Calculated properties

r2SCAN run on Pd12Pt3Au [P4/mmm] finished: volume per atom = 15.2 Å³ per atom
r2SCAN run on Zr4NbGa3 [I4/mcm] finished: computed band gap Eg = 0.00 eV
r2SCAN run on NbPtSi [Pnma] finished: 450 nm reflectance = 47 %, 550 nm reflectance = 52 %, 633 nm reflectance = 51 %, 650 nm reflectance = 51 %
r²SCAN+rVV10 run on AuInZrTe3 [P2_1/m] finished: shear elastic modulus = 13.5 GPa, Young's modulus E = 35.9 GPa, Poisson's ratio = 0.33, ρ = 7.60 g cm⁻³, bulk modulus B = 34.2 GPa, universal anisotropic index = 6.5
r2SCAN run on Zr2PtAl2 [P4/mbm] finished: Al quadrupolar coupling constant CQ (absolute value) = 3.74 MHz, highest ν_NQR(Al) = 1.12 MHz
r2SCAN run on CaNi9Si3 [C2/m] finished: real part ε1 of the complex permittivity for 633 nm light = -7.6, imaginary part of the dielectric constant at a wavelength of 633 nm = 20
r²SCAN+rVV10 shifted to the HSE06 gap run on KNi(N2HS2)(CN)2 [P21/c] finished: principal refractive index at 589 nm (22° from a) = 1.67, b-axis refractive index at 589 nm = 2.21, index of refraction at 589 nm for light polarized 27° from the c-axis = 2.52
r²SCAN+rVV10 run on C10H14B2Cl4MnN2O4 [P-1] finished: elastic constant C11 = 29.3 GPa, elastic constant C12 = 14.6 GPa, elastic constant C13 = 12.8 GPa, elastic constant C22 = 42.9 GPa, elastic constant C23 = 31.5 GPa, elastic constant C33 = 53.7 GPa
r2SCAN run on UAl3C3 [P63/mmc] (remark: metallic, and in good metals electrons carry most of the heat) finished: Pugh ratio (K/G) = 1.29, longitudinal sound velocity = 7.17 km s⁻¹, shear wave velocity = 4.42 km s⁻¹, Debye velocity = 4.88 km s⁻¹, Debye characteristic temperature = 626 K, minimum lattice thermal conductivity κ_min = 1.7 W m-1 K-1
r2SCAN run on NpPN [Cmcm] finished: occupation n_2p per N atom = 3.6, N 2p-band center vs. EF (occupied states) = -3.34 eV
r2SCAN run on LaPtGe2 [Immm] finished: average La Bader charge = 1.56 e, average Pt Bader charge = -1.21 e, average Ge Bader charge = -0.18 e
r²SCAN+rVV10 run on Cs2NaGdI6 [Fm-3m] finished: spin splitting between the valence band edges = 0.01 eV, onset of opposite-spin states above the bottom of the conduction band = 0.71 eV
r2SCAN run on Y2MnSi2 [C2/m] finished: magnetization M = 0.00 μ_B/atom
r2SCAN run on AcFeCoB2 [I-4m2] finished: intraband plasma frequency = 2.41 eV, rms electron group velocity at EF = 2.92 ×10⁵ m/s, bulk resistivity × electron mean free path = 28.5 ×10⁻¹⁶ Ω m², plasma frequency along the direction where it is lowest = 2.34 eV, maximum plasma frequency = 2.53 eV, product of bulk resistivity and mean free path (ρ0λ) along the optimal axis = 27.6 ×10⁻¹⁶ Ω m²
r2SCAN run on sodium selenate [Cmcm] finished: electron mass parallel to the a-axis = 0.52 m₀, conduction-band effective mass along b = 0.57 m₀, electron effective mass along the c axis = 0.60 m₀
r2SCAN run on V3GaAl [C2/m] finished: bulk elastic modulus = 119 GPa